non-crystalline SiO2 carrying 4.1 OH per nm² of surface, Si atom (in C5H13O2Si; bonded to 2 O and C, and to O of the surface) of the adsorbed product of the step O-H* + Si(nPr)(OMe)3 → O-Si(nPr)(OMe)2* + MeOH, coverage 0.69 per nm² / r2SCAN on r2SCAN+rVV10 geometries (remark: one small patch, and a learned potential made the glass; the surface is metastable, as it has a lower form; the product may have lower forms) / net Bader charge of the silicon atom in the ground state: 3.10 e / Si Bader charge (core-hole state, incl. hole charge): 2.97 e / Bader electrons gained by the adsorbate upon core-hole creation (overestimates the charge transfer): 0.21
clean Si(100)-p(2×2) with buckled dimers, surface Si atom (bonded to 3 Si, and to C of the adsorbate; 0.5 Å below the adsorbate-free surface's top heavy atom) beside reacted CF3COOH (split into C2F3O2 (on Si) and H (on Si)), coverage 0.85 per nm² / r2SCAN on r2SCAN+rVV10 geometries (remark: other products may be lower) / net Bader charge of the silicon atom in the ground state: 0.34 e / Si Bader charge (core-hole state, incl. hole charge): -0.93 e
bare Pnma-NiSi(010) (shortest cell edge along b), Si atom (bonded to O and 3 C) of intact adsorbed SiMe3(OMe), coverage 0.89 per nm² / r2SCAN on r2SCAN+rVV10 geometries (remark: the thin slab distorts; the surface is metastable, as it has a lower form) / net Bader charge of the silicon atom in the ground state: 2.87 e
beta-Si3N4, nitrogen self-interstitial (N_i), charge +1, on the N site with 3 Si at 1.73 Å, atom: Si with 5 N at 1.72 to 1.87 Å, 1.9 Å from the defect / r2SCAN / net Bader charge on Si in the ground state: 3.12 e / change in Si Bader charge relative to the perfect crystal: 0.04 e